| crystal | space group | system | functional | remark | result |
|---|---|---|---|---|---|
| zirconium diboride | P6/mmm, #191 | dissolved Co, rich limits set by the pure elements or spontaneous vacancies, ignoring other compounds | PBEsol on r2SCAN geometries | the same calculation in r2SCAN missed its lab check; may not be converged with the cell's size; this route is in doubt | activation energy for Zr-vacancy-mediated diffusion at equilibrium under Zr-rich conditions, referenced to the most stable site 13.73 eV; equilibrium activation energy for diffusion by the Zr vacancy mechanism, relative to its most stable site (B-rich limit) 6.83 eV |
| ZrN | Fm-3m | dissolved Ru, rich limits set by the pure elements or spontaneous vacancies, ignoring other compounds | RPBE on r2SCAN geometries | the same calculation in r2SCAN missed its lab check; this route is in doubt | activation energy for Zr-vacancy-mediated diffusion at equilibrium under Zr-rich conditions, referenced to the most stable site 4.78 eV; equilibrium activation energy for diffusion by the Zr vacancy mechanism, relative to its most stable site (N-rich limit) 2.32 eV |